DFT results

Q: What does DFT (r2SCAN) give for the (001) face of michenerite (PdBiTe) (13.3 Å thick film)?
A: The density of states within about 0.2 eV of the Fermi level is 0.460 states/eV per atom.

Q: What does DFT (PBEsol) give for BaAgSi (Immm)?
A: The density of states within about 0.2 eV of the Fermi level is 0.647 states/eV per atom.

Q: What does r2SCAN+rVV10 give for the (110) face of Ni2CuSb (Fm-3m) (6.3 Å thick film)?
A: The density of states within about 0.2 eV of the Fermi level is 0.572 states/eV per atom.

Task: estimate the DFT (r2SCAN) result for a (100) thin film of CaCo4As2 (~14 Å thick, indexed on the ordered crystal's axes).
Answer: density of states within about 0.2 eV of the Fermi level 0.670 states/eV per atom, spin polarisation near the Fermi level -13.94 % and largest spin moment on one atom 1.798 μB

Q: What does DFT (r2SCAN) give for the (100) face of TiCoPtGa (I-4m2) (3.9 Å thick film)?
A: The density of states within about 0.2 eV of the Fermi level is 0.456 states/eV per atom.

Task: estimate the WC result for a (11-20) thin film of Fe3CoNi (ca. 7 Å thick) (remark: not the ground state).
Answer: density of states within about 0.2 eV of the Fermi level 1.020 states/eV per atom, spin polarisation near the Fermi level -62.26 % and largest spin moment on one atom 3.035 μB

Task: estimate the DFT (r2SCAN) result for the (11-20) surface of Y4C2Te (R-3m) (5.5 Å film).
Answer: density of states within about 0.2 eV of the Fermi level 0.598 states/eV per atom

Q: What does HSE03 give for the (110) face of Mg3IrAu2 (P4/mmm) (8.8 Å thick film) (remark: doubtful)?
A: The density of states within about 0.2 eV of the Fermi level is 0.346 states/eV per atom.

Task: estimate the hybrid DFT (HSE06) result for the (110) face of HfAu2Zn (Fm-3m) (4.6 Å thick film) (remark: doubtful).
Answer: density of states within about 0.2 eV of the Fermi level 0.509 states/eV per atom

Task: estimate the r2SCAN+SOC result for RuZn2Si (P63/mmc) (remark: doubtful).
Answer: density of states within about 0.2 eV of the Fermi level 0.367 states/eV per atom

Task: estimate the DFT (r2SCAN) result for the (100) surface of Y2Ag2Sn (P4/mbm) (15.2 Å film).
Answer: density of states within about 0.2 eV of the Fermi level 0.717 states/eV per atom

Task: estimate the DFT (PBEsol) result for the (11-20) face of Sc4Au2AgGa (R-3m) (9.5 Å thick film).
Answer: density of states within about 0.2 eV of the Fermi level 0.794 states/eV per atom

Task: estimate the r2SCAN+SOC result for the (100) surface of In4GeS3 (Pmmn) (13.9 Å film).
Answer: density of states within about 0.2 eV of the Fermi level 0.238 states/eV per atom

Task: estimate the DFT (PBEsol) result for the (110) face of Pd2ZnIn (Fm-3m) (8.9 Å thick film).
Answer: density of states within about 0.2 eV of the Fermi level 0.429 states/eV per atom

Task: estimate the DFT (PBEsol) result for the (10-10) face of Nb2V3Al (P63/mmc) (12.7 Å thick film).
Answer: density of states within about 0.2 eV of the Fermi level 1.151 states/eV per atom

Task: estimate the hybrid DFT (HSE06) result for the (101) face of Y2ScCu3 (P4/mmm) (9.6 Å thick film).
Answer: density of states within about 0.2 eV of the Fermi level 0.557 states/eV per atom

Q: What does DFT-LDA give for the (010) surface of Ag5Al (Cmmm) (12.1 Å film) (remark: doubtful)?
A: The density of states within about 0.2 eV of the Fermi level is 0.265 states/eV per atom.

Q: What does DFT (r2SCAN) give for the (100) face of Ta5Mo2 (I4/mmm) (8.1 Å thick film)?
A: The density of states within about 0.2 eV of the Fermi level is 0.869 states/eV per atom.

Q: What does DFT (PBEsol) give for the (110) surface of Cu3AsSe4 (Pmn21) (10.1 Å film)?
A: The density of states within about 0.2 eV of the Fermi level is 0.570 states/eV per atom.

Q: What does hybrid DFT (HSE06) give for the (10-10) surface of Au2Cu3In (P-62m) (17.0 Å film) (remark: doubtful: the cells may differ in a second way, such as a distortion that only some of them made, so their differences needn't come from the stated change)?
A: The density of states within about 0.2 eV of the Fermi level is 0.238 states/eV per atom.

Q: What does DFT (PBEsol) give for the (110) face of V2Ir3Zn (P4/mmm) (7.9 Å thick film)?
A: The density of states within about 0.2 eV of the Fermi level is 0.995 states/eV per atom.

Q: What does DFT (r2SCAN) give for the (100) face of TaRhNiCu (I-4m2) (5.7 Å thick film)?
A: The density of states within about 0.2 eV of the Fermi level is 0.921 states/eV per atom.

Q: What does r2SCAN+SOC give for the (111) surface of Pt (Fm-3m) (9.0 Å film)?
A: The density of states within about 0.2 eV of the Fermi level is 1.624 states/eV per atom.

Task: estimate the hybrid DFT (HSE06) result for Zr2Ti2VN5 (I4mm).
Answer: density of states within about 0.2 eV of the Fermi level 0.369 states/eV per atom